DFT results

Compound, System, Method, "Lowest unoccupied eigenvalue of the final-state slab (E_vac = 0, any gas-phase product removed) [eV]"
"hydroxylated monoclinic HfO2(-111), with 2.3 terminal OH and 2.3 bridging OH per nm²", "reaction O-H* + AlMe2(OiPr) → O-AlMe(OiPr)* + CH4 (first ligand exchange), A_cell = 1.31 nm²", HSE06-D3(BJ)//r²SCAN+rVV10, -1.58